Computed values

At the OFR2 level, ScGa4AlP6 (P3m1) shows a formation enthalpy of -0.6 eV per atom.

According to PBEsol0, SnNa₂GeCl₆ (#146) has a calculated direct band gap of 5.367 eV.

At the r2SCAN meta-GGA level, Cu₃AsTe₄ (#121) shows a DOS within ~0.2 eV of EF of 0.322 states/eV per atom.

According to OFR2, cobalt monosilicide (#62) (-0.5% axial strain in the [010] direction) has a DOS within ~0.2 eV of EF of 0.535 states/eV per atom, a strain energy per atom of 0.199 meV per atom and a uniaxial stress σ (positive in tension) of -0.702 GPa.